A Ta substitutional on Ti (Ta_Ti) in Ti2SiAs3 in P-4m2 (1 in every 8 substituted) was studied in r²SCAN, where its electronic DOS in a window of about ±0.4 eV centered on the Fermi energy equals 0.310 states/eV per atom. Within r²SCAN, a neutral In-site vacancy (V_In) (site 3 of 3) in LaRh6In5 in Cmmm (36-site supercell) is found to have an avg. 1NN radial relaxation around the defect (+ outward, − inward) of 0.044 angstrom and a maximum displacement of a host atom from its unrelaxed position of 0.127 angstrom. A Cd substitutional on In (Cd_In) (5-fold site) in CaAu2In2 in P-1 (1 in every 12 substituted) was studied in r2SCAN+SOC (remark: doubtful: it includes the strain energy of another functional's geometry), where its substitution energy equals 0.21 eV. A Pd substitutional on Co (Pd_Co) (next to 1 Fe, 4 Sb and 3 Sc) in ScFeCo2Sb2 in Pmn21 (1 in every 8 substituted) was studied in r2SCAN+rVV10, where its electronic DOS in a window of about ±0.4 eV centered on the Fermi energy equals 0.451 states/eV per atom, its spin polarisation in the vicinity of the Fermi level equals 37.82 %, its cell spin magnetic moment equals 13.06 Bohr magnetons and its maximum atom-resolved spin moment equals 3.155 Bohr magnetons. Within SevenNet-l3i5 (machine-learned potential), Ag substituting for Au in Mg2YAu2 in I4/mmm (1 in 10) is found to have a substitution energy of 1.12 eV. Within SOGGA, GaTaO4(0 0 1) surface in C2/m (film thickness 12.8 Å) is found to have an ionisation energy of 6.86 eV. Sb substituting for Ge in CaMgGe in P4/nmm (1 in 8) was studied in HSE06 (remark: doubtful: a missing or small moment may come from starting with too little spin, or none), where its cell spin magnetic moment equals 0.000 Bohr magnetons and its maximum atom-resolved spin moment equals 0.000 Bohr magnetons. Within PET-MAD-S 1.6 (machine-learned potential), Ti3Cu2AgS8 in R-3m is found to have an average volume per atom of 18.3 Å3/atom. TaNbW2(1 1 0) surface in Fm-3m (film thickness 11.3 Å) was studied in HISS (remark: doubtful: it includes the strain energy of another functional's geometry), where its surface energy equals 3.31 J/m2. A neutral Ca-site vacancy (V_Ca) (8-fold site) in Ca3Cu2O4Br2 in I4/mmm (33-site supercell) was studied in r²SCAN, where its electronic DOS in a window of about ±0.4 eV centered on the Fermi energy equals 0.192 states/eV per atom. HfTiVSi2Ge in Pmmn was studied in HSE06, where its ΔE_f equals -0.40 eV per atom. Within PBEsol, a (10-10) film of AuGa (about 10 Å thick, with In for the outermost Ga) is found to have an electronic DOS in a window of about ±0.2 eV centered on the Fermi energy of 0.407 states/eV per atom. Within PBEsol, Mg2ScSn in P4/mmm is found to have an electronic DOS in a window of about ±0.4 eV centered on the Fermi energy of 0.394 states/eV per atom. A neutral Sr-site vacancy (V_Sr) (3-fold site) in Sr5Pd2Ag in Fmmm (32-site supercell) was studied in optB88-vdW, where its electronic DOS in a window of about ±0.4 eV centered on the Fermi energy equals 0.611 states/eV per atom. A 2D sheet of Hf3SnS8 in P2/m (2L) was studied in HISS, where its calculated minimum direct band gap equals 2.633 eV and its harmonic mean of the directional hole effective masses equals 0.398 mₑ. Within PBEsol, β-Mg2P2O7 in C2/m is found to have a bulk modulus B_0 of 125 GPa.